According to r2SCAN, Nb5B2Sb in I4/mcm, no. 140 has a states at Fermi level with spin-orbit coupling of 0.28 per eV per atom.
According to r2SCAN, AlZn3Ag4La2 in P-4m2, no. 115 has a volume of 21.1 Å³ per atom.
At the r2SCAN level, Mg2Ir2Si in Immm shows a mean Bader basin volume (Mg) of 5.9 Å³, a mean Bader basin volume (Ir) of 29.8 Å³ and a mean Bader basin volume (Si) of 11.4 Å³.
At the r²SCAN with spin–orbit coupling level, CuK2P in Cmcm, no. 63 shows a valence spin splitting of 0.00 meV, a valence spin splitting coefficient α of 0.00 eV Å, a conduction spin splitting of 0.00 meV and a conduction spin splitting coefficient α of 0.00 eV Å.
At the HSE06 level, RbNbO9S2 in Pnma, no. 62 shows a calculated least direct gap of 4.63 eV and a calculated band gap with spin-orbit coupling of 4.63 eV.
At the r2SCAN level, Rh3GdB2 in P6/mmm, no. 191 shows a mean Bader basin volume (Gd) of 15.9 Å³, a mean Bader basin volume (Rh) of 15.8 Å³ and a mean Bader basin volume (B) of 7.8 Å³.
According to r²SCAN+rVV10 shifted to the HSE06 gap, KAgCeBr6 in P-31c has a refractive index at long wavelengths of 1.98, an electronic permittivity of 3.92, a refractive index at 589 nm of 2.44, a birefringence at long wavelengths of 0.111, a birefringence at 589 nm of 0.455 and an onset of direct absorption at 1 per μm of 1.97 eV.
According to r2SCAN, YTiTaIr2 in I-4m2 has a unscreened plasma energy of free electrons of 3.75 eV, a least unscreened plasma energy over polarisations of 3.44 eV, a lowest plasmon of 14.41 eV, a sunlight absorbed by an opaque piece of 49 %, a daylight through a 10 nm film of 32 % and a width of hyperbolic range of 0.00 eV.
According to r2SCAN, LaRuAl5 in P4/mmm has a quadrupole coupling size (Ru) of 23.2 MHz and a highest NQR line (Ru) of 6.97 MHz.
According to r2SCAN, Fe2MgLa6 in Immm, no. 71 has a plasma frequency of 1.83 eV, a rms Fermi velocity of 2.13 ×10⁵ m/s, a resistivity times mean free path of 34.2 ×10⁻¹⁶ Ω m², a lowest plasma frequency of 1.62 eV, a highest plasma frequency of 2.14 eV and a resistivity times mean free path along best axis of 25.7 ×10⁻¹⁶ Ω m².
According to r2SCAN, Bi16O25 in I-42m, no. 121 has an electron mass (in the ab plane) of 8.2 m_e and an electron mass (along c) of 11 m_e.
At the HSE06 level, VLiSeS in P6_3mc, no. 186 shows a calculated least direct gap of 1.56 eV.